Computed values

[revTPSS] Fe3Co3Be2 (P4mm, No. 99): ρ = 7.61 g/cm^3, total DOS at the Fermi energy = 0.56 per eV per atom
[r²SCAN] Co3Ni3Cu (P2/m, No. 10): E_f = 0.0 eV/atom
[r2SCAN+rVV10] In2SbSe5 (C2/m): E_f = -0.4 eV/atom
[r2SCAN+rVV10] Y2CoSe2F4 (P-1, No. 2): highest magnetic moment on any atom = 1.85 μB, magnetisation μ_0M = 0.00 T, spin polarization ratio at the Fermi energy (absolute value) = 0.00 %
[r²SCAN] Sc2WO5 (P42/m, No. 84): E_f = -3.1 eV/atom
[r²SCAN] FeCo5Ga6 (Immm, No. 71): highest magnetic moment on any atom = 1.65 μB, magnetisation μ_0M = 0.00 T, spin polarization ratio at the Fermi energy (absolute value) = 0.00 %
[r²SCAN] CdZr2O2 (105) surface (I4/mmm, No. 139): surface formation energy = 1.1 J/m^2
[r²SCAN] Ca2TiSe4 (P2/c, No. 13): E_f = -1.8 eV/atom
[r2SCANh] orthorhombic lithium borohydride: E_f = -0.4 eV/atom [measured: formation enthalpy = -184.7 kJ/mol (298 K)]
[r²SCAN] YCu4Al (F-43m, No. 216): magnetic moment = 0.0 μB per atom
[r²SCAN] MgHfAl (P3): calculated band gap = 0.0 eV
[r2SCAN+U+rVV10] MnRhO2(SeO3) (P-1, No. 2): highest magnetic moment on any atom = 3.39 μB, magnetisation μ_0M = 0.00 T, spin polarization ratio at the Fermi energy (absolute value) = 0.00 %, E(lowest non-FM order) − E(FM) = -30 meV per magnetic atom
[r²SCAN] Nd2Tb4O8(O2) (P21/c, No. 14): V/N = 15 Å3/atom
[r2SCAN+DMFT at 600 K with a fixed double counting] TiMoMn2 (Fm-3m, No. 225), double counting: fixed, bands: r2scan, kelvin: 600: minimum of the magnetic-ion character at the VBM and at the CBM (DMFT, 0 if gapless or if the gap is set by a wide band) = 0.00 %
[GGA-PBEsol] calcium nickel nitride (103) surface (P42/mmc, No. 131), spin-unpolarized: surface formation energy = 1.5 J/m^2
[r2SCAN+U] Mn3TiTc2O9 (010) surface (Cc, No. 9): surface formation energy = 1.4 J/m^2
[r2SCAN+rVV10] V3Te2Se (Cmcm, No. 63): calculated direct band gap = 0.98 eV
[r2SCAN+U] Ba2NiPdO5 (P4/nmm, No. 129): ρ = 6.60 g/cm^3, energy above the lowest-energy combination of other phases = 170 meV/atom, total DOS at the Fermi energy = 0.35 per eV per atom
[r²SCAN] TaSi2N4 (P63/mmc): incompressibility = 109 GPa
[r²SCAN] SrZr2VN5 (P21, No. 4): magnetic moment = 0.0 μB per atom
[r²SCAN] Nb3CrGaN (P213, No. 198): modulus of rigidity (G) = 115 GPa, E = 290 GPa
[r2SCAN+DMFT at 600 K with a fixed double counting, paramagnetic] LuNi3H (Pm-3m, No. 221), double counting: fixed, bands: r2scan, kelvin: 600: energy gap from paramagnetic DMFT = 0.0 eV, DMFT mass enhancement 1/Z = 1.13, DMFT electronic specific heat coefficient per formula unit = 4.2 mJ/(mol K²), max. long-lived local moment m_z (DMFT, PM phase) = 0.02 μB, largest instantaneous local magnetic moment along one axis from DMFT = 0.96 μB
[r2SCAN+rVV10] ZnIn2SnSb4 (Pc): calculated direct band gap = 0.15 eV
[r2SCAN+rVV10] Au5SbS4 (P21/c, No. 14): calculated band gap = 1.2 eV
[r²SCAN] TaMn (112) surface (P4/nmm, No. 129): workfunction = 3.9 eV
[r2SCAN+U] Cu2NiCl6 (001) surface (C2/m, No. 12): surface formation energy = 0.0 J/m^2
[r²SCAN] Cr5B3 (I4/mcm), (101) surface, no spin: surface formation energy = 3.8 J/m^2
[r²SCAN] ScFeC (001) surface (P42/mmc, No. 131): workfunction = 2.9 eV
[r2SCAN+rVV10] SnNb2O7 (Pnma): E_f = -2.6 eV/atom
[r²SCAN] BaNiC (P3, No. 143): V/N = 23 Å3/atom
[r²SCAN] TlTe2 (R-3m, No. 166): magnetic moment = 0.0 μB per atom
[r²SCAN] Sr2CoSe4 (P21/c, No. 14): V/N = 25 Å3/atom